With r2SCAN meta-GGA, we obtain for As_{N}–B_{Ga} in alpha-gallium mononitride (charge +1, Cs symmetry, local vibrational mode: the 4th highest of 7, mostly of atoms other than the defect's B, in a phonon gap) (remark: its lab check passed, but had no case like this) an isotopic shift Δν in the harmonic approximation (¹⁰B relative to ¹¹B at the B atom of the defect) of 1.0 cm⁻¹.

With r2SCAN meta-GGA, we obtain for Al_{Hf}–C_{O} in ordered Hf0.5Zr0.5O2 in Pc (polar orthorhombic phase, Hf and Zr in alternate (001) planes, charge 0, at a 3-fold site of O, C1 symmetry, local vibrational mode: the 2nd highest of 2) (remark: its lab check passed, but had no case like this; may lie within the host's longitudinal optical band) a Δω_harm (¹²C→¹³C at defect C) of -6.6 cm⁻¹.

With r2SCAN meta-GGA, we obtain for Ge_{In}–Si_{In} in bixbyite diindium trioxide in Ia-3 (charge +2, C1 symmetry, local vibrational mode: the 2nd highest of 5 found about its light atoms, mainly a stretch of O-Si) (remark: its lab check passed, but had no case like this) a harmonic vibrational frequency shift on substituting ³⁰Si for the defect's ²⁸Si of -8.2 cm⁻¹ and a ¹⁶O → ¹⁸O isotope shift of the harmonic frequency for an O atom 1.69 Å from the defect Si atom of -23.3 cm⁻¹.

Calculations on the point defect Si_{i} in beta-carborundum (3C polytype, charge 0, C2v symmetry, local vibrational mode: the highest of 4, mainly a stretch of C-Si) with r2SCAN meta-GGA (remark: may lie within the host's longitudinal optical band) yield a harmonic vibrational frequency shift on substituting ³⁰Si for the defect's ²⁸Si of -3.2 cm⁻¹.